a-InGaZnO4, In atom (bonded to 5 O and 1 H; to 6 O without the defect; 2.25 Å from the defect) at an O vacancy holding one H (charge -1; as H on metal; the missing O was bonded to 3 In and 1 Ga; nearest metals In at 2.1 Å, In at 2.3 Å, Ga at 2.4 Å, In at 2.6 Å and Ga at 3.7 Å) by r2SCAN meta-GGA (remark: such values missed their lab check, which had only other elements; a learned potential made the glass; metals trap two of the electrons, and in HSE06 such forms are almost never as stable as charge +1) → ¹¹⁵In quadrupolar coupling constant C_Q 315 MHz, quadrupolar asymmetry 0.49